Calculated properties

NH₂/NH-terminated β-Si₃N₄(0001) (6.0 NH₂/nm², 6.0 NH/nm²), etch step (*N)2(*NH)Si(SH) + HCl(g) → (*N)2(*NH)SiCl + H2S(g) (HCl replacing SH), 1.50 nm² slab model by RPBE//r2SCAN+rVV10 (remark: r2SCAN+rVV10 missed its lab check on barriers; a higher saddle may lie on the way; a lower path may exist; a proton is already shared or passed in the adsorbed state; the saddle may be that of another motion) → forward barrier from the adsorbed state 1.79 eV
Si(100)-(2×1), with one H on each dimer atom, reaction Si-H* + InMe2(dmp) → Si-InMe(dmp)* + CH4 (ligand exchange on a hydrogen-ended surface; dmp = 3-dimethylaminopropyl), 1.18 nm² cell by r2SCAN+rVV10 (remark: not checked against measurements) → forward barrier from the adsorbed state 1.23 eV, relative energy of the TS (separated reactants = 0) 0.68 eV, reverse activation energy relative to the adsorbed products 2.02 eV
amorphous SiO₂ with a surface OH density of 4.1 nm⁻², etch step (*O)SiF3 + Cl2(g) → *OCl + SiClF3(g) (Cl2 breaking the last Si-O back bond; once the site has reacted with 1 HF), four-coordinate Si site, Si-F = 1.56/1.57/1.58 Å and Si-O = 1.59 Å in the initial state, 1.59 Å bond dissociates, 1.45 nm² periodic cell by r2SCAN+rVV10 (remark: this method missed its lab check on barriers; a lower path may exist; one patch of a glass that a learned potential made; one site of one small amorphous model; the surface is metastable, as it has a lower form) → forward barrier from the adsorbed state 3.37 eV, relative TS energy (separated reactants = 0) 2.95 eV, reverse activation energy relative to the adsorbed products 1.91 eV, max(E_later − E_earlier) over all pairs of states on the reaction pathway, desorption included 3.37 eV
H-Ge(110) surface with each top Ge atom singly terminated, etch step (*Ge)(*GeH)2Ge(OCH3) + HF(g) → (*Ge)(*GeH)GeF(OCH3) + *GeH2 (HF breaking the Ge-Ge chain bond), 1.36 nm² slab model by HSE06-D3(BJ)//r2SCAN+rVV10 with a ωB97M-V cluster correction (remark: r2SCAN+rVV10 missed its lab check on barriers) → forward barrier from the adsorbed state 2.39 eV, relative TS energy (separated reactants = 0) 1.96 eV, back-reaction barrier 1.38 eV